Simulation summary

Crystal; Space group; System; Theory; Remark; Result
V-Co-Al compound V2Co3Al; #123; -; HSE06; -; calculated bandgap energy 0.00 eV
Al-Rh compound Al3Rh2; #164; -; PBEsol; -; DOS within ~0.2 eV of EF 0.569 states/eV per atom
Ta-Rh-Ni compound TaRh2Ni; #123; -; PET-OMat-S (machine-learned potential); without LO-TO splitting; highest-frequency Γ mode without LO–TO splitting 224 1/cm
InCu3O2; R-3m; at 10 GPa; BLYP; -; DOS within ~0.2 eV of EF 0.117 states/eV per atom